{"formula": "TaV2MoO6", "sg": "R3", "case": "at 5 GPa", "xc": "optB88-vdW+U", "remark": "doubtful", "net magnetic moment μ [μB per atom]": 0.30}
{"formula": "TiAg₃", "sg": "P6₃/mmc", "case": "(0001) in-plane biaxial strain of -1%", "xc": "PBEsol+SOC", "net magnetic moment μ [μB per atom]": 0.22}
{"formula": "CaReBr₅Cl", "sg": "P1", "xc": "HSE06", "remark": "not the ground state", "net magnetic moment μ [μB per atom]": 0.38}
{"formula": "TaFePtPd", "sg": "I4̄m2", "xc": "LDA (VWN)", "net magnetic moment μ [μB per atom]": 0.47}
{"formula": "ScFeCo₂C", "sg": "P4/mmm", "xc": "r2SCAN", "net magnetic moment μ [μB per atom]": 0.39}
{"formula": "CrPbS₂", "sg": "R3̄m", "xc": "HSE06", "net magnetic moment μ [μB per atom]": 0.74}
{"formula": "RbNa₂Ce₃S₆", "sg": "C2/m", "xc": "PBEsol+SOC", "net magnetic moment μ [μB per atom]": 0.24}
{"formula": "wolframite-type nickel molybdate", "xc": "r2SCAN", "remark": "not the ground state", "net magnetic moment μ [μB per atom]": 0.33}
{"formula": "ScRuCo₂C", "sg": "P4/mmm", "xc": "r2SCAN+rVV10", "net magnetic moment μ [μB per atom]": 0.30}
{"formula": "BeMn₃Te₄", "sg": "P3m1", "case": "lattice fixed to that of BeCd₃Te₄", "xc": "HSE06", "net magnetic moment μ [μB per atom]": 1.88}
{"formula": "WFeCoSi", "sg": "F4̄3m", "case": "lattice fixed to that of NbFeCoSi", "xc": "PBEsol", "net magnetic moment μ [μB per atom]": 0.62}
{"formula": "MnPt2", "sg": "Immm", "xc": "r2SCAN", "remark": "not the ground state", "net magnetic moment μ [μB per atom]": 1.41}
{"formula": "IrNi7", "sg": "Fm-3m", "xc": "HSE06", "net magnetic moment μ [μB per atom]": 0.91}
{"formula": "Mn₃Ag₃O₄", "sg": "R3̄m", "xc": "r2SCAN", "remark": "not the ground state", "net magnetic moment μ [μB per atom]": 1.40}
{"formula": "LaCoCd₅", "sg": "P4/mmm", "case": "lattice fixed to that of LaCoIn₅", "xc": "WC", "net magnetic moment μ [μB per atom]": 0.15}
{"formula": "O", "sg": "P42/mnm", "case": "at 1.5 GPa", "xc": "LDA", "net magnetic moment μ [μB per atom]": 0.99}
{"formula": "BaRhCoP2", "sg": "I-4m2", "case": "on the lattice of BaRhCoAs2", "xc": "WC", "net magnetic moment μ [μB per atom]": 0.15}
{"formula": "LaMnAs", "sg": "P4/nmm", "xc": "HSE06+D3(BJ)", "net magnetic moment μ [μB per atom]": 1.11}
{"formula": "MnCo₅Ni₂", "sg": "I4/mmm", "case": "lattice fixed to that of MnCo₅Pt₂", "xc": "WC", "net magnetic moment μ [μB per atom]": 1.64}
{"formula": "Ba2SrRuO6", "sg": "I4/m", "xc": "optB86b-vdW", "remark": "not the ground state", "net magnetic moment μ [μB per atom]": 0.20}
{"formula": "molybdenum pentafluoride", "sg": "C2/c", "xc": "HISS", "net magnetic moment μ [μB per atom]": 0.17}
{"formula": "FeIr₇", "sg": "Fm3̄m", "case": "20 GPa", "xc": "AM05", "remark": "not the ground state", "net magnetic moment μ [μB per atom]": 0.14}
{"formula": "Mo2MnVPt4", "sg": "Cmmm", "case": "on the lattice of Ta2MnVPt4", "xc": "r2SCAN", "remark": "doubtful", "net magnetic moment μ [μB per atom]": 0.33}
{"formula": "CuAl2-type iron digermanide", "case": "-0.8% uniaxial strain parallel to [001]", "xc": "r2SCAN", "net magnetic moment μ [μB per atom]": 0.56}
{"formula": "CuCl₃", "sg": "C2/m", "case": "-1.2% uniaxial strain parallel to [001]", "xc": "EV93", "net magnetic moment μ [μB per atom]": 0.00}
{"formula": "vanadium disulfide", "sg": "Pa3̄", "case": "lattice fixed to that of MnS₂", "xc": "HSE06", "net magnetic moment μ [μB per atom]": 1.00}
{"formula": "MnBeGeSiAs₄", "sg": "I4̄", "xc": "HSE03", "net magnetic moment μ [μB per atom]": 0.62}
{"formula": "ScRhFeCd", "sg": "F4̄3m", "xc": "PBEsol", "net magnetic moment μ [μB per atom]": 0.44}
{"formula": "LiFe2IO6", "sg": "R3", "case": "on the lattice of LiNi2IO6", "xc": "LDA", "net magnetic moment μ [μB per atom]": 0.00}
{"formula": "VPbO2", "sg": "R-3m", "case": "+1% uniaxial strain along [1-100]", "xc": "MS-B86bl", "net magnetic moment μ [μB per atom]": 0.45}
{"formula": "LaCo₃Pd₂", "sg": "Cmmm", "case": "-3% strain along [010], no Poisson relaxation", "xc": "r2SCAN", "net magnetic moment μ [μB per atom]": 0.84}
{"formula": "CaMnCl₆", "sg": "C2", "xc": "LDA", "net magnetic moment μ [μB per atom]": 0.38}